Relaxed structures from a DFT study of SiH2CH3 adsorbed on Si-terminated tetragonal MoSi2(112) precovered with 4.0 N(CH3)2 per nm²

They can include metastable forms and reference structures, such as a clean host or a free molecule. Learned potentials proposed many of the starting structures, and made any amorphous part.

A slab (C11H35Mo24N5Si61), relaxed in rev-vdW-DF2 with the first 48 atoms held:
136
Lattice="12.8556 0 0 -3.222 9.6417 0 0 0 27.5" pbc="T T F"
Si 3.178 3.18 6
Si 9.606 3.18 6
Si -0.039 6.394 6
Si 6.389 6.394 6
Si 3.172 9.608 6
Si 9.6 9.608 6
Si 5.609 2.397 6.673
Si 12.036 2.397 6.673
Si 2.392 5.611 6.673
Si 8.82 5.611 6.673
Si -0.825 8.825 6.673
Si 5.603 8.825 6.673
Mo 1.581 1.583 7.321
Mo 8.009 1.583 7.321
Mo 4.793 4.797 7.321
Mo 11.22 4.797 7.321
Mo 1.576 8.011 7.321
Mo 8.004 8.011 7.321
Si 3.982 0.769 7.968
Si 10.41 0.769 7.968
Si 0.765 3.983 7.968
Si 7.193 3.983 7.968
Si 3.977 7.197 7.968
Si 10.404 7.197 7.968
Si 3.196 3.199 8.641
Si 9.624 3.199 8.641
Si -0.02 6.413 8.641
Si 6.407 6.413 8.641
Si 3.191 9.627 8.641
Si 9.619 9.627 8.641
Mo 5.597 2.385 9.289
Mo 12.024 2.385 9.289
Mo 2.38 5.599 9.289
Mo 8.808 5.599 9.289
Mo -0.836 8.813 9.289
Mo 5.591 8.813 9.289
Si 1.57 1.571 9.937
Si 7.997 1.571 9.937
Si 4.781 4.785 9.937
Si 11.209 4.785 9.937
Si 1.564 7.999 9.937
Si 7.992 7.999 9.937
Si 4 0.787 10.609
Si 10.428 0.787 10.609
Si 0.784 4.001 10.609
Si 7.212 4.001 10.609
Si 3.995 7.215 10.609
Si 10.423 7.215 10.609
Mo 3.193 3.2 11.236
Mo -0.023 6.412 11.242
Mo 3.188 9.626 11.238
Mo 9.628 3.204 11.261
Mo 6.409 6.415 11.266
Mo 9.623 9.626 11.251
Si 5.625 2.399 11.868
Si 12.041 2.399 11.866
Si 2.402 5.619 11.868
Si 8.815 5.623 11.875
Si -0.806 8.826 11.863
Si 5.604 8.833 11.89
Si 1.567 1.577 12.744
Si 11.212 4.798 12.737
Si 8.001 1.575 12.773
Si 4.777 4.799 12.773
Si 1.557 8.005 12.768
Si 8 8.01 12.768
Mo 4.015 0.813 13.13
Mo 10.444 0.802 13.138
Mo 0.792 4.014 13.129
Mo 7.213 4.002 13.137
Mo -2.413 7.226 13.13
Mo 3.991 7.226 13.131
Si 3.116 3.192 13.799
Si 9.594 3.18 13.848
Si -0.079 6.382 13.825
Si 3.125 9.608 13.822
Si 9.571 9.585 13.836
Si 6.366 6.395 13.855
Si -0.769 2.489 14.468
Si 5.5 2.638 14.498
Si 8.934 5.594 14.486
Si 2.333 5.782 14.508
Si -0.822 8.975 14.453
Si 5.478 9.028 14.502
N -0.637 2.272 16.203
H 1.414 2.737 16.21
N 5.37 2.796 16.226
N 8.965 5.677 16.24
N -0.689 8.806 16.181
H 1.285 9.53 16.224
H 7.172 3.867 16.341
N 2.33 5.755 16.253
H 4.25 6.606 16.344
H 7.788 7.422 16.301
H 3.499 1.848 16.423
H 10.254 1.591 16.484
H 10.467 4.214 16.49
H 0.429 4.871 16.503
H -2.624 8.052 16.452
Si 4.857 9.541 16.746
H 1.037 1.086 16.758
H 8.202 1.39 16.846
C 0.693 2.137 16.78
H 1.108 7.874 16.821
C 0.626 8.866 16.798
H 11.516 0.381 16.865
C 11.254 1.462 16.915
H 3.397 9.251 16.91
C 4.213 2.431 17.019
C 6.345 3.548 16.991
C 3.455 6.254 17.02
C 8.132 6.613 16.965
C -1.648 8.045 16.954
C 9.712 4.757 17.077
C 1.253 5.283 17.103
H -1.34 6.988 17.073
H 3.697 3.335 17.396
H 5.881 4.449 17.436
H 7.234 6.13 17.4
H 9.061 4.01 17.575
H 3.873 5.46 17.67
H 0.855 6.105 17.73
H 3.151 7.091 17.677
H 0.692 2.479 17.831
H 6.756 2.939 17.819
H 1.614 4.5 17.793
H 8.694 7.073 17.8
H 0.55 9.245 17.833
H 4.512 1.827 17.896
H 10.247 5.311 17.873
H 11.215 1.754 17.981
H -1.762 8.486 17.963
C 5.744 8.778 18.235
H 6.822 8.988 18.232
H 5.61 7.688 18.264
H 5.316 9.197 19.159

A slab (C11H35Mo24N5Si61), relaxed in rev-vdW-DF2 with the first 48 atoms held:
136
Lattice="12.8556 0 0 -3.222 9.6417 0 0 0 27.5" pbc="T T F"
Si 3.178 3.18 6
Si 9.606 3.18 6
Si -0.039 6.394 6
Si 6.389 6.394 6
Si 3.172 9.608 6
Si 9.6 9.608 6
Si 5.609 2.397 6.673
Si 12.036 2.397 6.673
Si 2.392 5.611 6.673
Si 8.82 5.611 6.673
Si -0.825 8.825 6.673
Si 5.603 8.825 6.673
Mo 1.581 1.583 7.321
Mo 8.009 1.583 7.321
Mo 4.793 4.797 7.321
Mo 11.22 4.797 7.321
Mo 1.576 8.011 7.321
Mo 8.004 8.011 7.321
Si 3.982 0.769 7.968
Si 10.41 0.769 7.968
Si 0.765 3.983 7.968
Si 7.193 3.983 7.968
Si 3.977 7.197 7.968
Si 10.404 7.197 7.968
Si 3.196 3.199 8.641
Si 9.624 3.199 8.641
Si -0.02 6.413 8.641
Si 6.407 6.413 8.641
Si 3.191 9.627 8.641
Si 9.619 9.627 8.641
Mo 5.597 2.385 9.289
Mo 12.024 2.385 9.289
Mo 2.38 5.599 9.289
Mo 8.808 5.599 9.289
Mo -0.836 8.813 9.289
Mo 5.591 8.813 9.289
Si 1.57 1.571 9.937
Si 7.997 1.571 9.937
Si 4.781 4.785 9.937
Si 11.209 4.785 9.937
Si 1.564 7.999 9.937
Si 7.992 7.999 9.937
Si 4 0.787 10.609
Si 10.428 0.787 10.609
Si 0.784 4.001 10.609
Si 7.212 4.001 10.609
Si 3.995 7.215 10.609
Si 10.423 7.215 10.609
Mo 3.191 3.201 11.236
Mo 9.626 3.2 11.248
Mo -0.023 6.415 11.239
Mo 9.619 9.627 11.248
Mo 6.412 6.415 11.268
Mo 3.191 9.626 11.254
Si 5.619 2.399 11.868
Si 12.045 2.401 11.866
Si 2.401 5.619 11.867
Si 8.82 5.62 11.887
Si -0.81 8.831 11.865
Si 5.613 8.824 11.881
Si 11.2 4.798 12.741
Si 1.563 1.573 12.764
Si 8.001 1.584 12.755
Si 4.781 4.799 12.768
Si 1.558 8.004 12.764
Si 7.996 8.015 12.765
Mo 4.011 0.809 13.136
Mo 10.443 0.807 13.135
Mo 0.787 4.021 13.133
Mo 7.223 4 13.13
Mo -2.416 7.232 13.133
Mo 3.992 7.219 13.133
Si 3.111 3.2 13.796
Si 9.586 3.172 13.835
Si -0.093 6.389 13.817
Si 3.123 9.616 13.834
Si 9.566 9.587 13.833
Si 6.369 6.39 13.863
Si -0.783 2.504 14.471
Si 5.478 2.657 14.485
Si 8.936 5.575 14.494
Si 2.298 5.83 14.498
Si -0.805 8.955 14.481
Si 5.475 9.045 14.489
N -0.657 2.286 16.195
N 5.335 2.84 16.217
H 1.336 2.944 16.237
N 2.257 5.911 16.238
N -0.747 8.862 16.22
N 5.492 9.043 16.246
H 4.43 0.002 16.323
H 7.215 3.742 16.325
H 4.087 6.934 16.297
H 7.102 0.75 16.445
H 10.319 1.363 16.405
H 3.393 2.057 16.409
H 7.245 7.879 16.354
H -2.654 8.014 16.419
H 0.383 4.978 16.499
Si 9.544 5.037 16.742
H 1.097 1.285 16.838
C 0.659 2.301 16.812
H 11.03 5.21 16.783
C 11.28 1.441 16.928
C 6.32 3.612 16.946
H 11.694 0.419 17.038
C 4.096 2.695 16.957
H 9.297 3.577 16.98
C 3.335 6.525 16.986
C -1.772 8.244 17.034
C 6.42 8.223 16.998
C 0.477 9.122 16.958
C 7.828 0.204 17.066
H 3.617 3.679 17.123
C 1.179 5.449 17.09
H 5.931 4.617 17.21
H 0.938 8.182 17.306
H 5.93 7.325 17.428
H -1.414 7.305 17.493
H 2.956 7.351 17.618
H 8.395 0.953 17.656
H 3.823 5.795 17.663
H 0.736 6.289 17.657
H 0.597 2.68 17.849
H 1.548 4.721 17.834
H 6.858 8.79 17.839
H 4.038 9.221 17.784
H 3.491 0.098 17.85
H 11.105 1.849 17.941
H 4.284 2.237 17.946
H 6.615 3.103 17.884
H -2.084 8.921 17.855
H 8.895 7.049 18.136
C 8.778 5.96 18.209
H 7.704 5.741 18.294
H 9.266 5.626 19.138

A slab (C11H35Mo24N5Si61), relaxed in rev-vdW-DF2 with the first 48 atoms held:
136
Lattice="12.8556 0 0 -3.222 9.6417 0 0 0 27.5" pbc="T T F"
Si 3.178 3.18 6
Si 9.606 3.18 6
Si -0.039 6.394 6
Si 6.389 6.394 6
Si 3.172 9.608 6
Si 9.6 9.608 6
Si 5.609 2.397 6.673
Si 12.036 2.397 6.673
Si 2.392 5.611 6.673
Si 8.82 5.611 6.673
Si -0.825 8.825 6.673
Si 5.603 8.825 6.673
Mo 1.581 1.583 7.321
Mo 8.009 1.583 7.321
Mo 4.793 4.797 7.321
Mo 11.22 4.797 7.321
Mo 1.576 8.011 7.321
Mo 8.004 8.011 7.321
Si 3.982 0.769 7.968
Si 10.41 0.769 7.968
Si 0.765 3.983 7.968
Si 7.193 3.983 7.968
Si 3.977 7.197 7.968
Si 10.404 7.197 7.968
Si 3.196 3.199 8.641
Si 9.624 3.199 8.641
Si -0.02 6.413 8.641
Si 6.407 6.413 8.641
Si 3.191 9.627 8.641
Si 9.619 9.627 8.641
Mo 5.597 2.385 9.289
Mo 12.024 2.385 9.289
Mo 2.38 5.599 9.289
Mo 8.808 5.599 9.289
Mo -0.836 8.813 9.289
Mo 5.591 8.813 9.289
Si 1.57 1.571 9.937
Si 7.997 1.571 9.937
Si 4.781 4.785 9.937
Si 11.209 4.785 9.937
Si 1.564 7.999 9.937
Si 7.992 7.999 9.937
Si 4 0.787 10.609
Si 10.428 0.787 10.609
Si 0.784 4.001 10.609
Si 7.212 4.001 10.609
Si 3.995 7.215 10.609
Si 10.423 7.215 10.609
Mo 3.191 3.201 11.236
Mo 9.626 3.2 11.248
Mo -0.023 6.415 11.239
Mo 9.619 9.627 11.248
Mo 6.412 6.415 11.268
Mo 3.19 9.627 11.254
Si 5.619 2.399 11.868
Si 12.045 2.401 11.866
Si 2.401 5.619 11.867
Si 8.82 5.62 11.887
Si -0.81 8.832 11.865
Si 5.613 8.824 11.881
Si 11.2 4.798 12.741
Si 1.562 1.574 12.764
Si 8.001 1.585 12.755
Si 4.781 4.799 12.768
Si 1.558 8.004 12.764
Si 7.995 8.015 12.765
Mo 4.011 0.809 13.136
Mo 10.443 0.807 13.134
Mo 0.787 4.022 13.132
Mo 7.223 4 13.13
Mo -2.417 7.232 13.133
Mo 3.992 7.219 13.133
Si 3.11 3.201 13.796
Si 9.586 3.172 13.835
Si -0.093 6.389 13.816
Si 3.122 9.616 13.835
Si 9.566 9.587 13.832
Si 6.368 6.39 13.863
Si -0.783 2.505 14.471
Si 5.477 2.659 14.485
Si 8.936 5.576 14.495
Si 2.297 5.832 14.497
Si -0.805 8.954 14.483
Si 5.474 9.047 14.489
N -0.657 2.288 16.195
N 5.333 2.845 16.217
H 1.333 2.954 16.238
N 2.253 5.917 16.237
N -0.754 8.863 16.222
N 5.493 9.046 16.245
H 4.417 0.012 16.334
H 7.219 3.736 16.325
H 4.084 6.939 16.297
H 7.101 0.751 16.445
H 10.321 1.361 16.404
H 3.387 2.073 16.408
H 7.246 7.883 16.353
H -2.658 8.005 16.412
H 0.377 4.987 16.496
Si 9.543 5.039 16.743
H 1.1 1.295 16.841
C 0.658 2.31 16.813
H 11.029 5.214 16.785
C 11.281 1.443 16.929
C 6.321 3.616 16.943
H 11.698 0.422 17.042
C 4.092 2.711 16.955
H 9.299 3.578 16.98
C 3.328 6.536 16.985
C -1.782 8.246 17.033
C 6.421 8.226 16.997
C 0.46 9.139 16.969
C 7.83 0.208 17.066
H 3.617 3.698 17.112
C 1.172 5.461 17.087
H 5.937 4.625 17.199
H 0.921 8.206 17.337
H 5.931 7.327 17.425
H -1.423 7.313 17.503
H 0.727 6.305 17.648
H 2.946 7.365 17.61
H 8.397 0.96 17.652
H 3.813 5.81 17.669
H 0.593 2.689 17.849
H 1.537 4.736 17.837
H 6.858 8.792 17.839
H -2.106 8.929 17.845
H 4.043 9.226 17.787
H 3.462 0.127 17.85
H 11.103 1.854 17.941
H 4.274 2.259 17.947
H 6.609 3.111 17.886
H 8.892 7.048 18.139
C 8.774 5.959 18.21
H 7.7 5.74 18.292
H 9.26 5.623 19.14

A slab (C10H30Mo24N5Si60), relaxed in rev-vdW-DF2 with the first 48 atoms held:
129
Lattice="12.8556 0 0 -3.222 9.6417 0 0 0 27.5" pbc="T T F"
Si 3.178 3.18 6
Si 9.606 3.18 6
Si -0.039 6.394 6
Si 6.389 6.394 6
Si 3.172 9.608 6
Si 9.6 9.608 6
Si 5.609 2.397 6.673
Si 12.036 2.397 6.673
Si 2.392 5.611 6.673
Si 8.82 5.611 6.673
Si -0.825 8.825 6.673
Si 5.603 8.825 6.673
Mo 1.581 1.583 7.321
Mo 8.009 1.583 7.321
Mo 4.793 4.797 7.321
Mo 11.22 4.797 7.321
Mo 1.576 8.011 7.321
Mo 8.004 8.011 7.321
Si 3.982 0.769 7.968
Si 10.41 0.769 7.968
Si 0.765 3.983 7.968
Si 7.193 3.983 7.968
Si 3.977 7.197 7.968
Si 10.404 7.197 7.968
Si 3.196 3.199 8.641
Si 9.624 3.199 8.641
Si -0.02 6.413 8.641
Si 6.407 6.413 8.641
Si 3.191 9.627 8.641
Si 9.619 9.627 8.641
Mo 5.597 2.385 9.289
Mo 12.024 2.385 9.289
Mo 2.38 5.599 9.289
Mo 8.808 5.599 9.289
Mo -0.836 8.813 9.289
Mo 5.591 8.813 9.289
Si 1.57 1.571 9.937
Si 7.997 1.571 9.937
Si 4.781 4.785 9.937
Si 11.209 4.785 9.937
Si 1.564 7.999 9.937
Si 7.992 7.999 9.937
Si 4 0.787 10.609
Si 10.428 0.787 10.609
Si 0.784 4.001 10.609
Si 7.212 4.001 10.609
Si 3.995 7.215 10.609
Si 10.423 7.215 10.609
Mo -0.023 6.412 11.244
Mo 6.407 6.417 11.249
Mo 9.61 9.628 11.244
Mo 3.195 3.203 11.26
Mo 9.628 3.192 11.26
Mo 3.189 9.627 11.256
Si 5.611 8.833 11.841
Si 5.615 2.397 11.875
Si 12.049 2.4 11.869
Si 2.396 5.614 11.866
Si 8.834 5.608 11.874
Si -0.814 8.834 11.863
Si 7.991 1.603 12.749
Si 4.78 4.801 12.748
Si 8.008 8.018 12.71
Si 1.556 1.572 12.781
Si 11.206 4.798 12.764
Si 1.558 8.004 12.765
Mo 3.994 0.793 13.131
Mo 0.794 4.019 13.146
Mo 7.215 4.013 13.123
Mo -2.419 7.234 13.128
Mo 4.01 7.23 13.147
Mo 10.446 0.801 13.159
Si 3.124 3.183 13.843
Si -0.096 6.402 13.823
Si 6.367 6.395 13.817
Si 9.571 9.601 13.831
Si 6.318 0.011 13.851
Si 9.565 3.212 13.853
Si 5.526 8.975 14.277
Si -0.845 2.558 14.49
Si 5.463 2.679 14.484
Si 2.302 5.828 14.487
Si 8.71 5.879 14.482
Si -0.85 8.966 14.487
H 7.561 1.904 16.134
N 12.071 2.34 16.224
N 5.607 2.681 16.229
N 8.712 5.821 16.235
N 2.298 5.953 16.227
N -0.83 8.916 16.224
H 4.123 0.461 16.342
H 1.239 2.92 16.312
H 10.702 5.125 16.298
H 4.203 6.842 16.29
H 10.11 1.597 16.436
H -2.585 7.76 16.411
H 0.38 5.118 16.494
H 3.731 3.564 16.608
H 6.77 6.574 16.558
C 11.084 1.551 16.942
C 6.759 2.073 16.869
C 0.511 2.332 16.889
C 9.775 5.075 16.889
H 11.378 0.481 17.004
H 0.905 1.302 16.976
H 9.513 4.003 17.011
C 7.492 5.886 17.022
C 3.344 6.657 16.95
C -1.797 8.204 17.035
C 0.222 9.541 17
H 7.003 4.899 17.132
C 1.165 5.626 17.072
C 4.609 3.183 17.153
H 6.502 1.096 17.331
H 2.986 7.634 17.333
H 0.731 6.541 17.519
H -1.314 7.394 17.613
H 0.816 8.788 17.556
H 3.016 0.595 17.748
H 7.163 2.725 17.668
H 5.015 4.018 17.758
H 3.686 6.061 17.817
H -2.276 8.887 17.766
H 4.271 2.401 17.858
H 0.43 2.76 17.905
H 1.47 4.963 17.904
H 9.979 5.492 17.893
H 10.968 1.935 17.972
H 7.721 6.274 18.032
